DFT results

Calculations on orthorhombic Ba₃MgTe₄ (Pnma, No. 62) with DFT-r2SCAN yield a formation energy per atom of -1.74 eV/atom.
With DFT-r2SCAN, we obtain for triclinic Cu₃SiO₃ (P1, No. 1) a formation energy per atom of -1.43 eV/atom.
Calculations on Ba3Mn3O7 (C2/c) with DFT-r2SCAN yield a formation energy per atom of -2.48 eV/atom.
Calculations on monoclinic ZnGa₂SiO₆ (P2₁/c, No. 14) with DFT-r2SCAN yield a formation energy per atom of -2.25 eV/atom.
With DFT-r2SCAN, we obtain for tetragonal ZnAu₂SiS₄ (I4̄, No. 82) a formation energy per atom of -0.42 eV/atom.
With DFT-r2SCAN, we obtain for tetragonal Mg₂Os₂O₇ (I4₁22, No. 98) a formation energy per atom of -1.70 eV/atom.
Calculations on trigonal Na₆Mn₂AlO₃F₇ (P3m1, No. 156) with r2SCAN+U yield a formation energy per atom of -2.84 eV/atom.
Calculations on orthorhombic SmBe₂ScS₅ (Pnma, No. 62) with r2SCAN+rVV10 yield a formation energy per atom of -1.78 eV/atom.
Calculations on AgAu5Se3 (C2/m) with r2SCAN+rVV10 yield a formation energy per atom of -0.05 eV/atom.
With r2SCAN+rVV10, we obtain for monoclinic TaO₂(CO₂)₂ (C2/m, No. 12) a formation energy per atom of -1.71 eV/atom.
Calculations on monoclinic CuCdO₂ (C2/m, No. 12) with r2SCAN+U yield a formation energy per atom of -1.02 eV/atom.
With r2SCAN+U, we obtain for rhombohedral Zn₄NiO₅ (R3m, No. 160) a formation energy per atom of -1.55 eV/atom.
With DFT-r2SCAN, we obtain for orthorhombic Mn₂GaSi (Cmcm, No. 63) a formation energy per atom of -0.17 eV/atom.
Calculations on SrMnFe3O7 (C2) with DFT-HSE06 yield a formation energy per atom of -2.00 eV/atom.
Calculations on triclinic Cu₂Cr₃F₂₁ (P1̄, No. 2) with r2SCAN+U+rVV10 yield a formation energy per atom of -2.08 eV/atom.
With DFT-r2SCAN, we obtain for rhombohedral HfSi₂N₄ (R3̄, No. 148) a formation energy per atom of -1.39 eV/atom.
Calculations on monoclinic CuMgNiO₃ (Cm, No. 8) with r2SCAN+U yield a formation energy per atom of -1.67 eV/atom.
Calculations on hexagonal ZrWSe₄ (P6₃/mmc, No. 194) with r2SCAN+rVV10 yield a formation energy per atom of -0.94 eV/atom.
With r2SCAN+rVV10, we obtain for rhombohedral ScTeI₇ (R3̄, No. 148) a formation energy per atom of -0.71 eV/atom.
With DFT-r2SCAN, we obtain for rhombohedral Ba₂LaAg₂ (R3̄, No. 148) a formation energy per atom of -0.17 eV/atom.
Calculations on monoclinic Ti₂CrCoAs₂ (P2₁/m, No. 11) with optB88-vdW yield a formation energy per atom of -0.65 eV/atom.
Calculations on tetragonal Ca₂Fe₃RhAs₄ (P4₂/mcm, No. 132) with DFT-r2SCAN yield a formation energy per atom of -0.61 eV/atom.
With r2SCAN+rVV10, we obtain for triclinic Sc₂GeSe₅ (P1̄, No. 2) a formation energy per atom of -1.33 eV/atom.
With r2SCAN+U, we obtain for monoclinic Be₄Co₃Al₅O₁₆ (Pm, No. 6) a formation energy per atom of -2.70 eV/atom.
Calculations on Ag2Zn2SiO5 (P21/c) with DFT-r2SCAN yield a formation energy per atom of -1.57 eV/atom.
Calculations on NbP (P-6m2) with r2SCAN+rVV10 yield a formation energy per atom of -1.11 eV/atom.
With r2SCAN+rVV10, we obtain for tetragonal Li₃CaCuTe₃ (I4̄m2, No. 119) a formation energy per atom of -1.11 eV/atom.
With DFT-r2SCAN, we obtain for orthorhombic NdInVN₃ (Imm2, No. 44) a formation energy per atom of -0.97 eV/atom.
Calculations on triclinic TlYbZnCl₇ (P1̄, No. 2) with DFT-r2SCAN yield a formation energy per atom of -1.62 eV/atom.
Calculations on monoclinic Ni₂ScNbO₆ (Pc, No. 7) with r2SCAN+U yield a formation energy per atom of -2.49 eV/atom.
Calculations on monoclinic Nb₂S₃ (P2₁/m, No. 11) with r2SCAN+rVV10 yield a formation energy per atom of -1.28 eV/atom.
With DFT-r2SCAN, we obtain for tetragonal MoSi₃ (I4/mmm, No. 139) a formation energy per atom of -0.06 eV/atom.